Relaxed structures from a DFT study of interstitial O near the interface of Al2O3 on Si(001)

They can include metastable forms and reference structures, such as a clean host or a free molecule. Learned potentials proposed many of the starting structures, and made any amorphous part.

A periodic cell (Al54H4O94Si104, charge -2), relaxed in r2SCAN:
256
Lattice="10.8885 0 0 0 10.8885 0 0.0498 0.3116 31.9149" pbc="T T T"
O 1.394 4.157 0.09
O 4.01 7.139 0.172
Si 9.996 0.222 0.288
Si 8.4 2.684 0.578
Si 0.249 5.291 0.564
Si 5.009 5.899 0.579
Si 7.792 8.437 0.736
Si 2.433 3.022 0.791
Si 3.1 8.381 0.799
Si 6.884 1.261 1.763
Si 1.426 6.977 1.813
Si 1.193 1.306 1.852
Si 9.555 4.221 1.938
Si 4.019 4.25 1.965
Si 6.654 6.875 1.976
Si 9.471 9.531 1.956
Si 4.399 9.864 1.983
Si 5.469 2.746 3.1
Si 2.739 0.097 3.207
Si 8.138 5.551 3.243
Si 0.054 8.247 3.235
Si 8.169 0.062 3.323
Si 10.878 2.772 3.276
Si 2.679 5.61 3.319
Si 5.402 8.298 3.383
Si 4.077 1.471 4.564
Si 6.796 4.117 4.55
Si 1.326 4.188 4.623
Si 9.519 6.925 4.6
Si 1.391 9.645 4.596
Si 9.521 1.452 4.655
Si 4.062 6.916 4.691
Si 6.821 9.602 4.701
Si 5.448 5.502 5.946
Si 0.013 0.086 5.97
Si 5.436 0.127 5.977
Si 2.737 2.84 5.95
Si 8.149 2.816 5.983
Si 10.872 5.557 5.978
Si 2.705 8.287 6.008
Si 8.201 8.266 6.025
Si 1.375 1.463 7.32
Si 4.087 4.185 7.33
Si 9.515 4.191 7.336
Si 6.809 6.875 7.328
Si 4.08 9.643 7.348
Si 6.798 1.468 7.363
Si 1.351 6.92 7.355
Si 9.558 9.644 7.361
Si 2.719 0.107 8.706
Si 8.188 0.111 8.709
Si 5.438 2.846 8.703
Si 10.889 2.822 8.685
Si 8.174 5.549 8.71
Si 2.74 5.554 8.69
Si 0.014 8.293 8.718
Si 5.453 8.266 8.685
Si 4.084 1.473 10.041
Si 1.366 4.194 10.035
Si 9.538 1.473 10.092
Si 6.813 4.194 10.069
Si 4.101 6.907 10.07
Si 9.529 6.946 10.055
Si 1.361 9.644 10.096
Si 6.828 9.627 10.05
Si 5.486 0.142 11.373
Si 2.712 2.816 11.39
Si 8.147 2.827 11.444
Si 5.506 5.581 11.444
Si 10.9 5.584 11.375
Si 2.731 8.265 11.425
Si 8.18 8.287 11.446
Si 10.887 10.997 11.481
Si 4.131 4.147 12.695
Si 9.508 4.263 12.716
Si 4.149 9.657 12.686
Si 1.374 1.49 12.817
Si 6.802 1.451 12.841
Si 1.35 6.907 12.787
Si 6.872 6.938 12.863
Si 9.491 9.651 12.86
Si 2.797 5.495 14.01
Si 10.816 2.918 14.064
Si 5.5 8.398 14.113
Si 2.824 10.964 14.073
Si 5.422 2.835 14.167
Si 8.246 5.548 14.236
Si 10.851 8.252 14.178
Si 8.125 11.01 14.288
Si 4.12 6.949 15.267
Si 1.416 4.173 15.368
Si 1.404 9.654 15.387
Si 9.475 1.638 15.533
Si 6.795 4.174 15.539
Si 4.077 1.448 15.566
Si 9.569 6.92 15.698
Si 6.739 9.659 15.732
Si 0.437 0.591 16.436
Si 2.141 2.27 16.575
Si 2.65 8.12 16.625
Si 5.658 5.883 16.652
Si 0.498 5.791 16.761
Si 7.933 2.722 17.041
Si 7.946 8.078 17.043
Si 5.572 0.417 17.105
O 1.554 7 17.193
O 6.825 6.875 17.318
O 6.947 1.375 17.522
H 4.855 5.343 17.765
O 3.589 8.712 17.79
H 0.129 0.316 17.869
O 2.204 2.359 18.24
O 0.419 5.024 18.21
O 8.5 8.742 18.408
O 8.269 3.359 18.466
O 5.175 0.376 18.747
Al 1.078 3.635 19.248
Al 1.619 0.863 19.285
O 1.533 10.036 19.277
Al 7.017 0.899 19.411
Al 3.744 8.287 19.453
O 8.782 0.625 19.602
O 2.524 4.687 19.57
O 5.45 7.65 19.584
O 0.347 2.065 19.676
Al 1.179 6.063 19.728
O 5.448 4.726 19.82
O 7.944 5.642 19.85
Al 8.654 9.65 19.933
Al 6.283 6.192 20.006
O 2.268 7.484 20.003
Al 7.63 3.801 20.14
O 10.71 7.224 20.076
O 6.582 2.315 20.309
O 6.912 10.176 20.319
Al 4.436 0.214 20.43
Al 0.878 8.796 20.351
O 2.896 1.064 20.513
Al 9.832 1.623 20.623
Al 3.927 4.452 20.559
O 0.31 4.699 20.577
Al 9.142 6.658 20.696
O 4.29 9.405 20.719
O 10.193 9.65 20.789
Al 6.039 8.717 20.986
O 9.077 3.158 21.145
O 8.107 8.133 21.089
O 4.155 3.057 21.606
O 6.124 6.667 21.764
O 5.239 0.75 21.924
O 10.629 0.956 22.032
O 6.947 4.09 22.042
O 3.435 5.521 21.985
Al 2.836 1.934 22.057
Al 5.866 2.524 22.061
Al 10.465 4.468 22.144
O 1.403 9.232 22.098
O 9.108 5.717 22.222
O 1.551 3.144 22.36
Al 10.663 10.058 22.51
Al 4.676 6.491 22.742
O 6.25 9.166 22.745
O 7.387 1.696 22.875
Al 8.243 8.483 22.89
Al 6.696 10.958 22.905
Al 8.348 3.144 22.965
Al 2.204 4.669 22.968
O 0.752 5.634 23.049
Al 7.253 5.608 23.096
O 10.028 8.323 23.165
O 8.399 10.257 23.216
O 2.201 0.914 23.319
O 4.01 7.988 23.254
O 10.095 3.198 23.423
Al 2.458 8.806 23.4
Al 0.454 1.833 23.502
O 5.316 2.753 23.946
Al 0.053 7.022 23.946
O 5.52 5.59 23.965
O 7.691 7.19 23.959
O 10.802 10.833 24.224
O 7.979 4.379 24.293
Al 5.008 9.21 24.279
O 3.033 4.141 24.402
O 5.769 10.859 24.496
O 1.498 7.878 24.564
Al 4.786 4.228 24.704
O 3.24 9.799 24.698
Al 9.155 10.617 24.815
Al 2.162 0.473 25.084
Al 5.094 1.452 25.084
O 1.073 2.097 25.264
O 10.27 6.196 25.341
Al 8.899 5.09 25.583
O 5.731 8.296 25.63
O 3.466 1.599 25.687
Al 7.43 7.731 25.651
O 8.505 9.201 25.698
O 8.649 0.957 25.941
Al 2.342 3.193 25.855
Al 2.021 8.464 26.202
O 7.742 6.127 26.419
O 1.475 10.244 26.439
O 5.895 2.083 26.533
O 4.516 4.378 26.472
O 1.872 4.948 26.49
O 3.487 7.45 26.742
O 9.905 4.257 26.787
Al 0.306 5.754 26.907
Al 7.431 1.458 27.041
Al 3.4 5.715 27.063
O 0.821 7.536 27.155
Al 5.184 8.105 27.39
Al 8.259 9.703 27.421
O 2.769 2.929 27.737
Al 4.762 2.901 27.685
O 7.286 8.269 27.675
Al 0.465 10.884 27.779
Al 9.711 2.975 27.945
O 9.97 9.74 27.928
O 7.105 10.921 27.998
O 7.989 2.673 28.149
O 5.666 6.554 28.247
Al 7.637 6.576 28.162
O 10.693 1.563 28.256
O 4.724 9.48 28.272
O 9.474 6.891 28.496
Al 10.68 8.139 28.471
O 4.473 1.377 28.749
O 0.568 5.255 28.664
O 3.341 5.3 28.838
Al 1.937 4.213 28.928
Al 2.739 1.563 28.964
O 5.64 3.81 28.953
Al 5.539 10.789 28.995
O 1.854 10.955 28.955
O 7.984 5.245 29.284
Al 5.024 5.425 29.434
Al 7.331 3.645 29.535
O 9.928 3.55 29.613
Al 9.85 5.42 29.616
O 0.621 8.603 29.842
O 1.674 2.709 29.895
Al 10.869 2.161 30.241
Al 1.375 9.986 30.419
O 6.05 10.872 30.631
O 0.212 0.42 30.88
O 5.483 5.604 31.054
O 7.551 3.265 31.18
O 10.347 5.995 31.161
H 8.456 8.169 31.413
O 8.58 11.181 31.368
O 2.585 9.657 31.539
H 3.352 2.769 31.62
O 9.917 2.247 31.893
Si 7.023 10.827 31.911

A periodic cell (Al54H4O94Si104, charge -2), relaxed in r2SCAN:
256
Lattice="10.8885 0 0 0 10.8885 0 0.0498 0.3116 31.9149" pbc="T T T"
O 1.458 4.231 0.042
O 9.704 1.61 0.076
O 3.999 7.028 0.167
Si 5.986 10.373 0.446
Si 8.316 2.539 0.521
Si 0.199 5.251 0.492
Si 5.074 5.848 0.517
Si 7.726 8.72 0.649
Si 2.528 3.138 0.703
Si 2.994 8.202 0.699
Si 10.673 0.386 0.797
Si 6.812 1.301 1.82
Si 1.329 6.923 1.799
Si 6.77 6.93 1.829
Si 9.524 4.13 1.857
Si 9.438 9.656 1.95
Si 1.395 1.545 2.022
Si 4.067 4.294 1.993
Si 4.269 9.652 1.963
Si 2.823 0.128 3.24
Si 5.479 2.798 3.154
Si 8.179 5.56 3.155
Si 10.889 8.271 3.194
Si 10.85 2.855 3.346
Si 2.666 5.63 3.304
Si 5.5 8.244 3.348
Si 8.143 0.118 3.362
Si 6.827 4.185 4.536
Si 4.128 1.505 4.613
Si 9.523 6.92 4.575
Si 1.391 9.644 4.553
Si 9.523 1.478 4.687
Si 1.347 4.234 4.658
Si 4.07 6.935 4.66
Si 6.828 9.614 4.709
Si 5.46 5.536 5.936
Si 0.039 0.1 5.96
Si 5.455 0.129 6.005
Si 2.738 2.85 5.969
Si 8.159 2.868 5.985
Si 10.878 5.591 5.992
Si 2.722 8.31 5.982
Si 8.208 8.26 6.011
Si 1.381 1.472 7.333
Si 4.107 4.204 7.321
Si 9.527 4.218 7.348
Si 1.372 6.946 7.348
Si 6.813 6.894 7.334
Si 9.578 9.642 7.34
Si 6.823 1.495 7.359
Si 4.08 9.656 7.353
Si 2.724 0.116 8.714
Si 8.212 0.123 8.692
Si 10.893 2.836 8.689
Si 5.454 2.863 8.699
Si 2.754 5.568 8.682
Si 8.178 5.566 8.716
Si 0.03 8.305 8.716
Si 5.457 8.279 8.689
Si 4.097 1.488 10.033
Si 1.376 4.207 10.028
Si 6.843 9.643 10.038
Si 9.549 1.478 10.094
Si 6.825 4.204 10.075
Si 4.111 6.915 10.072
Si 9.542 6.957 10.052
Si 1.371 9.65 10.104
Si 5.497 0.154 11.363
Si 2.72 2.824 11.377
Si 8.159 2.834 11.447
Si 0.023 5.593 11.372
Si 5.512 5.59 11.447
Si 2.74 8.265 11.432
Si 8.192 8.3 11.438
Si 10.897 0.114 11.483
Si 4.127 4.157 12.685
Si 9.529 4.267 12.717
Si 4.165 9.663 12.679
Si 1.393 1.493 12.808
Si 6.809 1.455 12.836
Si 1.356 6.906 12.798
Si 6.885 6.949 12.855
Si 9.503 9.651 12.86
Si 2.796 5.488 14.023
Si 5.412 2.839 14.146
Si 10.847 2.918 14.058
Si 5.516 8.406 14.11
Si 2.831 10.961 14.069
Si 8.258 5.558 14.227
Si 10.86 8.253 14.19
Si 8.136 11.009 14.275
Si 4.128 6.956 15.252
Si 1.435 4.151 15.399
Si 1.415 9.659 15.4
Si 9.505 1.626 15.498
Si 6.786 4.183 15.494
Si 4.08 1.449 15.551
Si 9.58 6.915 15.708
Si 6.759 9.664 15.732
Si 0.422 0.567 16.484
Si 2.153 2.232 16.616
Si 5.656 5.881 16.638
Si 2.67 8.117 16.637
Si 0.501 5.772 16.785
Si 7.951 2.734 16.961
Si 5.591 0.433 17.088
Si 7.956 8.076 17.062
O 1.563 6.99 17.172
O 6.819 6.888 17.259
O 6.991 1.376 17.459
H 4.819 5.328 17.711
O 3.63 8.707 17.778
H 0.057 0.233 17.878
O 0.404 5.008 18.224
O 2.3 2.335 18.26
O 8.314 3.456 18.324
O 8.518 8.725 18.424
O 5.195 0.392 18.706
Al 1.193 3.65 19.248
O 1.622 10.127 19.339
Al 7.089 0.872 19.351
O 2.629 4.74 19.382
Al 1.783 0.936 19.484
Al 3.816 8.319 19.465
O 8.85 0.607 19.553
O 5.509 7.688 19.599
O 0.442 2.089 19.699
O 5.575 4.769 19.68
Al 1.268 6.093 19.704
O 7.995 5.746 19.795
O 2.297 7.546 19.925
Al 7.697 3.877 20.005
Al 8.669 9.665 19.959
Al 6.321 6.237 20.104
O 10.758 7.226 20.052
O 6.675 2.335 20.152
Al 0.942 8.821 20.349
O 6.915 10.209 20.283
Al 4.497 0.256 20.45
Al 4.026 4.529 20.425
O 3.05 1.209 20.648
Al 9.907 1.603 20.596
O 0.542 4.688 20.623
Al 9.146 6.789 20.664
O 4.331 9.451 20.73
O 10.238 9.66 20.782
O 9.076 3.112 20.978
O 8.094 8.215 21.118
Al 6.052 8.735 21.056
O 4.407 3.205 21.496
O 3.489 5.664 21.712
Al 6.04 2.594 21.816
O 6.098 6.692 21.833
O 5.278 0.864 21.937
O 7.071 4.137 21.908
O 10.708 0.959 22.049
Al 10.528 4.711 22.104
O 9.127 5.801 22.143
O 1.443 9.157 22.1
Al 3.349 2.029 22.383
O 1.984 3.267 22.54
Al 10.751 10.027 22.524
Al 8.473 3.192 22.826
O 6.283 9.259 22.794
Al 2.298 4.963 22.876
Al 4.621 6.338 22.936
O 7.313 1.852 22.955
O 0.77 5.814 22.967
Al 8.192 8.572 22.965
O 10.259 3.313 23.135
Al 7.325 5.617 23.072
Al 6.662 11.07 23.063
Al 0.737 2.076 23.206
O 9.981 8.345 23.152
O 2.321 0.88 23.28
O 4.055 7.968 23.271
O 8.396 10.379 23.293
Al 2.461 8.706 23.442
O 5.751 5.372 23.927
O 4.549 2.657 23.995
Al 10.881 7.062 24.003
O 7.69 7.193 23.954
O 8.156 4.348 24.199
O 3.333 5.34 24.204
Al 4.948 9.196 24.328
O 0.055 10.561 24.274
O 5.583 10.91 24.534
O 1.443 7.86 24.606
Al 4.651 4.286 24.712
O 3.155 9.72 24.764
O 0.918 2.075 24.944
Al 9.275 10.499 24.864
Al 1.821 0.332 24.999
Al 4.662 1.367 25.203
O 10.256 6.118 25.351
Al 8.893 5.004 25.627
O 8.499 9.098 25.632
Al 7.405 7.671 25.669
O 5.697 8.266 25.655
O 3.082 1.415 25.96
O 8.635 0.687 26.129
Al 1.965 8.448 26.242
Al 1.76 2.754 26.324
O 1.745 4.676 26.441
O 7.697 6.043 26.405
O 5.738 1.978 26.505
O 4.462 4.317 26.473
O 1.333 10.173 26.517
O 3.437 7.34 26.754
O 9.849 4.19 26.886
Al 0.254 5.63 26.941
Al 7.311 1.382 27.048
Al 3.239 5.572 26.953
O 0.84 7.404 27.195
Al 8.237 9.732 27.348
O 0.546 1.967 27.379
Al 5.097 8.001 27.394
O 7.334 8.234 27.637
Al 4.687 2.852 27.713
O 9.938 9.632 27.846
Al 0.283 11.031 27.823
O 7.985 2.65 28.019
Al 9.827 2.686 27.962
O 2.835 2.951 27.962
Al 7.643 6.536 28.143
O 6.992 10.872 28.074
O 5.716 6.527 28.283
O 9.491 6.773 28.444
Al 10.645 8.093 28.427
O 4.679 9.332 28.373
O 0.588 5.164 28.722
O 4.393 1.273 28.805
O 3.311 5.279 28.832
O 5.649 3.729 28.94
O 9.998 1.055 28.961
Al 2.639 1.479 28.988
Al 5.436 10.701 29.046
O 1.711 10.902 29.012
Al 1.933 4.138 29.082
O 7.954 5.209 29.319
Al 7.385 3.569 29.428
Al 5.017 5.351 29.357
Al 9.829 5.305 29.548
O 9.886 3.453 29.656
O 0.442 8.517 29.922
O 1.551 2.585 30.011
Al 10.705 1.951 30.287
Al 1.31 9.872 30.392
O 5.743 10.819 30.79
O 5.451 5.489 31.025
O 7.535 3.085 31.099
O 10.253 5.928 31.141
O 0.432 0.323 31.242
H 8.245 8.653 31.2
O 2.605 9.5 31.442
H 3.413 2.809 31.569

A periodic cell (Al54H4O94Si104, charge -2), relaxed in r2SCAN:
256
Lattice="10.8885 0 0 0 10.8885 0 0.0498 0.3116 31.9149" pbc="T T T"
O 1.446 4.184 0.041
O 4.022 7.074 0.128
Si 9.926 10.852 0.132
Si 7.831 8.889 0.344
Si 8.331 2.554 0.53
Si 0.242 5.243 0.542
Si 5.937 10.355 0.477
Si 5.129 5.925 0.574
Si 3.028 8.236 0.73
Si 2.515 3.078 0.771
Si 6.836 1.276 1.814
Si 1.272 1.361 1.79
Si 1.385 6.916 1.823
Si 6.852 7.045 1.76
Si 9.552 4.114 1.875
Si 4.096 4.303 1.95
Si 9.473 9.541 1.975
Si 4.271 9.669 2.027
Si 5.511 2.812 3.134
Si 8.165 5.586 3.109
Si 2.784 0.201 3.179
Si 0.05 2.764 3.242
Si 0.068 8.256 3.229
Si 8.194 0.085 3.322
Si 2.723 5.613 3.309
Si 5.55 8.232 3.336
Si 6.862 4.193 4.518
Si 1.448 9.67 4.545
Si 4.145 1.503 4.574
Si 9.566 1.476 4.634
Si 1.357 4.196 4.604
Si 9.544 6.9 4.556
Si 4.111 6.942 4.656
Si 6.86 9.615 4.691
Si 0.062 0.103 5.938
Si 2.766 2.852 5.939
Si 8.196 2.858 5.95
Si 5.494 5.536 5.927
Si 5.484 0.14 5.976
Si 0.021 5.571 5.958
Si 2.756 8.318 5.973
Si 8.241 8.259 5.992
Si 1.408 1.477 7.309
Si 6.852 1.497 7.337
Si 4.127 4.206 7.302
Si 9.556 4.212 7.325
Si 1.392 6.945 7.322
Si 6.845 6.899 7.32
Si 9.604 9.647 7.323
Si 4.116 9.664 7.338
Si 2.751 0.123 8.696
Si 8.236 0.124 8.678
Si 0.034 2.838 8.673
Si 5.477 2.865 8.679
Si 2.776 5.574 8.664
Si 8.209 5.567 8.698
Si 0.053 8.307 8.698
Si 5.488 8.286 8.677
Si 4.119 1.495 10.024
Si 1.402 4.214 10.017
Si 9.564 6.964 10.04
Si 6.869 9.649 10.031
Si 9.572 1.485 10.077
Si 6.845 4.21 10.055
Si 4.134 6.923 10.055
Si 1.391 9.659 10.083
Si 5.521 0.162 11.356
Si 2.745 2.836 11.377
Si 8.177 2.84 11.43
Si 0.045 5.599 11.361
Si 5.535 5.596 11.433
Si 2.761 8.28 11.412
Si 8.212 8.305 11.433
Si 0.03 0.124 11.471
Si 4.16 4.165 12.689
Si 9.538 4.277 12.703
Si 4.181 9.675 12.67
Si 1.403 1.509 12.805
Si 6.829 1.469 12.833
Si 1.379 6.921 12.777
Si 6.901 6.954 12.851
Si 9.519 9.669 12.851
Si 2.823 5.511 14.005
Si 10.841 2.932 14.057
Si 5.527 8.413 14.103
Si 2.854 10.982 14.061
Si 5.449 2.85 14.164
Si 8.272 5.561 14.226
Si 10.877 8.267 14.167
Si 8.149 11.026 14.281
Si 4.146 6.966 15.263
Si 1.438 4.189 15.363
Si 1.432 9.669 15.372
Si 9.495 1.652 15.529
Si 6.824 4.188 15.537
Si 4.096 1.466 15.563
Si 9.591 6.938 15.688
Si 6.759 9.677 15.727
Si 0.462 0.606 16.421
Si 2.159 2.288 16.576
Si 5.684 5.896 16.647
Si 2.671 8.136 16.618
Si 0.516 5.807 16.754
Si 7.951 2.729 17.049
Si 7.966 8.094 17.037
Si 5.583 0.431 17.106
O 1.573 7.015 17.177
O 6.846 6.894 17.309
O 6.958 1.386 17.526
H 4.886 5.352 17.763
O 3.593 8.725 17.797
H 0.154 0.322 17.852
O 2.198 2.369 18.243
O 0.425 5.044 18.203
O 8.513 8.75 18.407
O 8.283 3.36 18.479
O 5.178 0.39 18.748
Al 1.611 0.871 19.286
Al 1.058 3.645 19.25
O 1.515 10.044 19.287
Al 7.015 0.899 19.42
Al 3.737 8.286 19.458
O 8.778 0.623 19.61
O 2.5 4.689 19.595
O 5.441 7.642 19.596
O 0.336 2.069 19.676
Al 1.163 6.069 19.743
O 5.421 4.725 19.829
O 7.93 5.634 19.866
Al 8.646 9.643 19.94
Al 6.267 6.181 20.029
O 2.255 7.491 20.007
O 10.697 7.231 20.092
Al 7.639 3.795 20.153
O 6.582 2.316 20.32
O 6.907 10.17 20.316
Al 4.427 0.223 20.436
Al 0.866 8.803 20.364
O 2.883 1.07 20.522
Al 9.83 1.616 20.632
Al 3.908 4.45 20.577
O 0.267 4.708 20.567
Al 9.136 6.644 20.716
O 4.282 9.412 20.715
O 10.178 9.65 20.804
Al 6.028 8.72 20.989
O 8.096 8.124 21.101
O 9.076 3.148 21.164
O 4.137 3.053 21.627
O 6.112 6.656 21.78
O 5.242 0.748 21.927
O 10.628 0.952 22.038
O 3.42 5.524 21.998
Al 2.794 1.949 22.062
Al 5.855 2.521 22.075
O 6.937 4.082 22.054
O 1.386 9.242 22.114
Al 10.469 4.446 22.155
O 9.1 5.7 22.24
O 1.515 3.168 22.346
Al 10.64 10.058 22.523
O 6.228 9.163 22.748
Al 4.663 6.491 22.756
O 7.382 1.691 22.901
Al 8.22 8.465 22.907
Al 6.683 10.955 22.918
Al 8.336 3.145 22.977
Al 2.189 4.674 22.979
O 0.737 5.637 23.056
Al 7.236 5.597 23.113
O 10.011 8.323 23.18
O 8.371 10.242 23.244
O 2.173 0.938 23.341
O 3.992 7.985 23.265
Al 2.444 8.807 23.413
Al 0.42 1.806 23.541
O 10.079 3.182 23.451
O 5.313 2.75 23.963
O 5.499 5.582 23.978
Al 10.92 7.017 23.962
O 7.662 7.171 23.971
O 10.741 10.863 24.241
O 7.961 4.367 24.313
Al 4.994 9.21 24.285
O 3.013 4.119 24.401
O 5.764 10.858 24.511
O 1.479 7.883 24.574
Al 4.762 4.222 24.712
O 3.238 9.82 24.685
Al 9.128 10.534 24.851
Al 2.185 0.485 25.106
Al 5.107 1.454 25.109
O 1.063 2.087 25.3
O 10.245 6.176 25.349
Al 8.869 5.081 25.611
O 5.711 8.302 25.64
O 3.475 1.614 25.716
Al 7.407 7.709 25.674
O 8.546 9.095 25.696
Al 2.319 3.211 25.875
O 8.556 0.675 26.17
Al 1.993 8.454 26.219
O 1.458 10.243 26.426
O 4.483 4.38 26.478
O 1.851 4.972 26.466
O 7.715 6.114 26.452
O 5.906 2.085 26.559
O 9.88 4.243 26.813
O 3.467 7.462 26.759
Al 0.286 5.75 26.913
Al 3.367 5.726 27.075
Al 7.371 1.417 27.197
O 0.786 7.53 27.152
Al 5.182 8.131 27.416
Al 8.235 9.785 27.388
Al 4.733 2.909 27.681
O 7.268 8.306 27.658
O 2.726 2.957 27.753
Al 0.443 10.888 27.769
O 9.956 9.748 27.931
Al 9.702 3.002 28.017
O 7.983 2.683 28.201
Al 7.623 6.612 28.191
O 7.045 10.916 28.198
O 10.665 1.562 28.296
O 5.658 6.58 28.272
O 4.684 9.475 28.328
O 9.456 6.896 28.51
Al 10.646 8.154 28.465
O 4.446 1.398 28.736
O 0.55 5.241 28.666
O 5.605 3.832 28.939
O 3.314 5.317 28.856
O 1.864 10.954 28.913
Al 2.719 1.576 28.957
Al 1.918 4.218 28.997
Al 5.443 10.783 29.123
O 7.981 5.248 29.294
Al 5.001 5.447 29.444
Al 7.275 3.676 29.548
Al 9.836 5.431 29.631
O 9.947 3.55 29.689
O 0.66 8.572 29.806
O 1.664 2.687 29.925
Al 10.863 2.101 30.248
Al 1.433 9.95 30.36
O 5.569 10.937 30.839
O 0.289 0.369 30.866
O 5.538 5.584 31.044
H 7.899 8.236 31.102
O 7.473 3.225 31.17
O 10.35 6.024 31.163
O 8.715 10.465 31.278
O 2.621 9.587 31.498
H 3.427 2.829 31.59
O 9.692 1.953 31.772
